- reaction InOI(g) + e⁻ → InO⁻(g) + I(g): B2GP-PLYP-D3(BJ)//ωB97X-D3(BJ) (remark: not checked against measurements) thermochemical threshold energy at 0 K -0.02 eV
- the gas-phase dissociative electron attachment e⁻ + As(SH)2 → As(SH) + SH⁻: B2GP-PLYP-D3(BJ)//ωB97X-D3(BJ) (remark: not checked against measurements) thermochemical threshold energy at 0 K 0.33 eV